DFT results

Formula  Space group  System  Theory  Remark  Result
K1 Mg4 Sb3  P4/mmm, No. 123  at p = 2 GPa  HISS+SOC  without LO-TO splitting  top optical phonon 295 cm-1
Br3 Cs1 Pb1  I4/mcm, No. 140  -  GGA-PBEsol  without LO-TO splitting  top optical phonon 155 cm-1
HfZrMo4  F-43m  -  GGA-PBEsol  -  density of states within about 0.2 eV of the Fermi level 0.540 states/eV per atom
Mg1 Te1  R3m, No. 160  -  r²SCAN  -  bulk modulus 38 GPa